Formula	Case	Method	Remark	Thermochemical threshold energy at 0 K [eV]
formation of the SiH2Cl⁺/Cl⁻ ion pair in electron collisions with free SiH2Cl2 molecules	-	B2GP-PLYP-D3(BJ)//ωB97X-D3(BJ)	not checked against measurements	8.96
formation of the Mo(CO)⁺/Br⁻ ion pair in electron collisions with free MoBr(CO) molecules	-	ωB97M-V//ωB97X-D3(BJ)	not checked against measurements	7.13
gas-phase dissociative electron attachment e⁻ + YMeCl2 → YMeCl⁻ + Cl	-	ωB97M-V//ωB97X-D3(BJ)	not checked against measurements	4.22
the gas-phase dissociative ionization e⁻ + Sn(NMe2)4 → Sn(NMe2)3 + NMe2⁺ + 2 e⁻	-	B2GP-PLYP-D3(BJ)//ωB97X-D3(BJ)	not checked against measurements; a ground state's spin is unsure; the ion is taken intact, though it has a lower isomer	11.21
the gas-phase dissociative ionization e⁻ + Mg(NH2)(OiPr) → Mg(NH2) + OiPr⁺ (rearranged) + 2 e⁻	-	ωB97M-V//ωB97X-D3(BJ)	not checked against measurements	9.76
O-atom loss on electron ionization of gaseous AsOCl (products: AsCl⁺ + O + 2 e⁻)	-	PBE0-D3(BJ)//ωB97X-D3(BJ)	not checked against measurements	13.98
gas-phase dissociative electron attachment e⁻ + InHMeCl → InMeCl + H⁻	-	r2SCAN-D4//ωB97X-D3(BJ)	not checked against measurements	2.08
gas-phase dissociative ionization e⁻ + IrCp(CO)(SMe2) → Ir(CO)(SMe2) + Cp⁺ + 2 e⁻	-	PBE0-D3(BJ)//ωB97X-D3(BJ)	not checked against measurements	11.82
F-atom loss on electron ionization of gaseous NbF5(NH3) (products: NbF4(NH3)⁺ + F + 2 e⁻)	-	B2GP-PLYP-D3(BJ)//ωB97X-D3(BJ)	not checked against measurements	12.59
gas-phase dissociative electron attachment e⁻ + TeCl(OMe) → Te(OMe)⁻ + Cl	-	CCSD(T)//ωB97X-D3(BJ)	not checked against measurements	0.83
H-atom loss on electron ionization of gaseous C4H2 (products: CHCCC⁺ + H + 2 e⁻)	parent molecule: butadiyne	CCSD(T)//ωB97X-D3(BJ)	-	15.84
AlF3⁺ + C2H4 + 2e⁻ channel in electron ionization of gas-phase AlF3(C2H4)	-	r2SCAN-D4//ωB97X-D3(BJ)	not checked against measurements	14.52
gas-phase dissociative ionization e⁻ + YMe3 → YMe2 + CH3⁺ + 2 e⁻	-	B2GP-PLYP-D3(BJ)//ωB97X-D3(BJ)	not checked against measurements	12.48
formation of the InF⁺/I⁻ ion pair in electron collisions with free InFI molecules	-	PBE0-D3(BJ)//ωB97X-D3(BJ)	not checked against measurements	7.80
gas-phase ion-pair formation e⁻ + Ru(allyl)I(CO)3 → Ru(allyl)I(CO)2⁻ + CO⁺ + e⁻	-	r2SCAN-D4//ωB97X-D3(BJ)	not checked against measurements	13.22
gas-phase ion-pair formation e⁻ + Ru(cod)(CO)2 → Ru(CO)2⁻ + cod⁺ + e⁻	cod: 1,5-cyclooctadiene	B2GP-PLYP-D3(BJ)//ωB97X-D3(BJ)	not checked against measurements	10.13
SiH2Br⁻ + H dissociation channel of electron attachment to an isolated SiH3Br molecule	-	ωB97M-V//ωB97X-D3(BJ)	not checked against measurements	1.80
gas-phase dissociative ionization e⁻ + SiH2F(NsBu2) → SiH2F + NsBu2⁺ (rearranged) + 2 e⁻	-	B2GP-PLYP-D3(BJ)//ωB97X-D3(BJ)	not checked against measurements	8.64
the gas-phase dissociative ionization e⁻ + Si(SiMe3)Cl2 → SiCl2 + SiMe3⁺ + 2 e⁻	-	r2SCAN-D4//ωB97X-D3(BJ)	not checked against measurements	8.22
the gas-phase dissociative ionization e⁻ + LuF2 → LuF⁺ + F + 2 e⁻	-	r2SCAN-D4//ωB97X-D3(BJ)	not checked against measurements	13.08
gas-phase dissociative electron attachment e⁻ + MgH(NHMe) → Mg(NHMe) + H⁻	-	PBE0-D3(BJ)//ωB97X-D3(BJ)	not checked against measurements	2.20
the gas-phase dissociative electron attachment e⁻ + PbI3 → PbI2⁻ + I	-	ωB97M-V//ωB97X-D3(BJ)	not checked against measurements	-1.51
the gas-phase dissociative ionization e⁻ + Ni(dmap) → Ni + dmap⁺ (rearranged) + 2 e⁻	dmap: 1-dimethylamino-2-propoxo	r2SCAN-D4//ωB97X-D3(BJ)	not checked against measurements; the double hybrid and the other functionals disagree; an electronic state is unsure	8.70
the gas-phase dissociative electron attachment e⁻ + SiFBrI2 → SiFBrI + I⁻	-	r2SCAN-D4//ωB97X-D3(BJ)	not checked against measurements	-0.07